Simulation summary

Q: What does r²SCAN+rVV10 give for orthorhombic Cs₂RbCaCl₅ [Pmc2₁]?
A: The ΔH_f is -2.49 eV per atom.

Task: estimate the r2SCAN meta-GGA result for Cs2BiTaO6 [Fm-3m].
Answer: ΔH_f -1.86 eV per atom

Task: estimate the r2SCAN meta-GGA result for orthorhombic KSr₂Nb₃O₁₀ [Amm2].
Answer: ΔH_f -3.06 eV per atom

Task: estimate the r2SCAN meta-GGA result for tetragonal NaMn₄P₃ [I4mm].
Answer: ΔH_f -0.56 eV per atom